compound & space group & method & remark & HSE06 ionisation potential (IP) [eV] & depth of the HSE06 conduction band edge below the vacuum level at the most stable surface [eV] \\
\hline
Bi$_{2}$O$_{8}$ScY (22$\bar{1}$) & C2/c & HSE06, as a correction to r2SCAN+rVV10 & about 1.2 eV less on a face of like energy; a learned potential puts a cut that couldn't be used 0.14 J/m² lower & 8.38 & 5.96 \\